Ba-Cu-Pd-Zn compound Ba8Cu3Pd3Zn2 in P1, #1
functional: SevenNet-l3i5 (machine-learned potential)
formation energy from the elements: -0.33 eV per atom

sodium lead iron nitride NaPb2Fe2N3 in C2/c, #15
functional: PET-OMat-S (machine-learned potential)
formation energy from the elements: 0.16 eV per atom